Simulation summary

We ran PBEsol on tetragonal SnAg2BeS4 (#121) and found that its lowest zone-center optical phonon frequency (negative if imaginary) is 50.69 1/cm.
We ran PET-OMat-S (machine-learned potential) on the tetragonal ScYSi(100) surface (#139) (8.3 Å thick) and found that its specific surface energy is 1.10 J/m².
We ran r2SCAN+SOC on a C dopant on a N site (C_N) in tetragonal AuPtCa2N (#123) (sublattice concentration 1/8) (remark: doubtful: it includes the strain energy of another functional's geometry) and found that its energy of substitution is 0.73 eV.
When a Ta dopant on a Ge site (Ta_Ge) in alpha-cristobalite germanium oxide (sublattice concentration 1/8) is calculated with HSE06, the computed width of the largest electronic gap close to EF is 5.210 eV and the computed E_LUMO − E_HOMO is 0.000 eV. Experimentally, undoped GeO2 (rutile, P42/mnm) has an optical gap of 5.35 eV (direct-allowed transition).
When the tetragonal InCu4Au4(100) surface (#87) (12.1 Å thick) is calculated with PBEsol, the work function Φ is 4.89 eV.
When the tetragonal Bi2Mg2Ba(101) surface (#139) (8.8 Å thick) is calculated with mBEEF, the ionization potential (IP) is 4.45 eV.
When a neutral W vacancy (next to 4 S and 2 Se) in WSSe (Pmma) (24-atom cell, from the pure elements) is calculated with rVV10, the formation enthalpy is 4.89 eV.
When orthorhombic Ni5PtFe2 (#55) is calculated with MACE-MPA-0 (machine-learned potential), the heat of formation is -0.12 eV/atom.
When a neutral Ga vacancy defect (Vac_Ga) (site 2 of 4) in orthorhombic Ga4Se3S (#26) (32-atom host supercell) is calculated with r2SCAN+D3(BJ) (remark: doubtful: the moment doesn't fit the electron count, so bands are partly filled on this k-mesh), the total magnetization of the cell is 0.766 μ_B and the largest on-site spin moment is 0.178 μ_B.
When orthorhombic Al2Fe5Si (#69) is calculated with PBEsol, the largest on-site spin moment is 2.104 μ_B.
We ran PBEsol on a (110) thin film of ZnPd2Sc3 (~9 Å thick, outermost Pd replaced by Au) and found that its work function Φ is 3.75 eV.
We ran PBEsol on a neutral La-on-Y antisite defect (La_Y) (site 3 of 5) in tetragonal ZrY14La (#123) (32-atom supercell, elemental reference states) and found that its formation enthalpy is 0.03 eV.
When a Zn dopant on a Co site (Zn_Co) in double perovskite NbCoSr2O6 (#225) (sublattice concentration 1/4) is calculated with GAM (remark: doubtful: the cells may be in different spin or electronic states, so their differences needn't come from the stated change), the total magnetization of the cell is 13 μ_B.
When a W dopant on an As site (W_As) in cubic silver orthoarsenate (Ag3AsO4) (#218) (sublattice concentration 1/4) is calculated with MS-PBEl, the DOS within ~0.4 eV of EF is 0.053 states/eV per atom.
We ran PBEsol+D3(BJ) on the trigonal BeMgSe2(11-20) surface (#156) (5.8 Å thick) (remark: doubtful: it includes the strain energy of another functional's geometry) and found that its specific surface energy is 0.73 J/m².
When a neutral As vacancy defect (Vac_As) (site 8 of 8) in monoclinic AlGa7As8 (#8) (48-atom host supercell) is calculated with WC (remark: doubtful), the total magnetization of the cell is 0.372 μ_B and the largest on-site spin moment is 0.034 μ_B.
We ran r2SCAN+D3(BJ) on monoclinic SnZrSe4 (#10) and found that its DOS within ~0.2 eV of EF is 0.164 states/eV per atom.
We ran LDA on tetragonal Ni2Fe (#139) and found that its DOS within ~0.2 eV of EF is 0.974 states/eV per atom, its average Fermi velocity is 3.160 10⁵ m/s, its spin polarization P close to the Fermi level is -39.23 % and its largest on-site spin moment is 2.371 μ_B.
When an In dopant on a Tl site (In_Tl) (next to 3 S) in monoclinic Tl3SCl (#12) (sublattice concentration 1/18) is calculated with rVV10, the energy of substitution is -0.07 eV.
When a Co dopant on a Bi site (Co_Bi) in eulytite (bismuth orthosilicate) (sublattice concentration 1/8) is calculated with PBEsol, the total magnetization of the cell is 4 μ_B and the largest on-site spin moment is 2.722 μ_B.
When tetragonal MoTa (#139) is calculated with HSE06, the DOS within ~0.2 eV of EF is 0.512 states/eV per atom.
We ran rev-vdW-DF2 on a Ce dopant on a Ta site (Ce_Ta) (site 2 of 2) in 6R-tantalum(IV) sulfide (sublattice concentration 1/8) and found that its DOS within ~0.4 eV of EF is 0.576 states/eV per atom.
We ran PET-OMAD-S (machine-learned potential) on monoclinic Zn4CdSe2Te3 (#8) and found that its Voigt–Reuss–Hill shear modulus is 22.10 GPa, its Hill Young's modulus EH is 57.89 GPa, its ν_VRH is 0.310, its aggregate compressional wave velocity VP is 3.763 km/s, its speed of sound (shear waves, polycrystal) is 1.974 km/s and its ΘD (elastic) is 219.7 K.
When tetragonal ZnHgMg2S4 (#121) is calculated with PBEsol, the elastic modulus C33 is 75.96 GPa, the elastic modulus C44 is 28.84 GPa, the highest Γ-point phonon frequency of the simulation cell is 347.7 1/cm, the ν_VRH is 0.354, the aggregate compressional wave velocity VP is 4.685 km/s and the speed of sound (shear waves, polycrystal) is 2.230 km/s.
We ran vdW-DF-cx on cubic CoIr7 (#225) and found that its DOS within ~0.4 eV of EF is 1.207 states/eV per atom, its spin polarization P close to the Fermi level is 6.27 % and its largest on-site spin moment is 0.786 μ_B.
When the tetragonal AgY2Mg(110) surface (#123) (10.4 Å thick) is calculated with r²SCAN, the specific surface energy is 1.06 J/m².
We ran r2SCAN+D3(BJ)-ATM+SOC on the (001) surface of In2Al (C2/c) (11.1 Å film) (remark: doubtful) and found that its DOS within ~0.2 eV of EF is 0.463 states/eV per atom.
When the tetragonal TaCaNO2(100) surface (#140) (8.1 Å thick) is calculated with r2SCAN+D3(BJ), the specific surface energy is 1.61 J/m².
When honeycomb layered Na3SbCo2O6 is calculated with r²SCAN, the net magnetization is 0.50 μ_B/atom.
We ran PBEsol on monoclinic La3PSe2 (#12) and found that its lowest zone-center optical phonon frequency (negative if imaginary) is 80.45 1/cm.
When the (100) surface of PtIn5 (I4/mcm) (10.5 Å film) is calculated with HSE06, the DOS within ~0.2 eV of EF is 0.393 states/eV per atom.
When a neutral Ag vacancy defect (Vac_Ag) (site 3 of 3) in tetragonal SnAg4Ba2Ge3 (#115) (40-atom supercell, elemental reference states) is calculated with PET-MAD-S 1.6 (machine-learned potential), the formation enthalpy is 0.33 eV.